Ge4SSe3 in Pm; LDA; calculated smallest direct gap 0.990 eV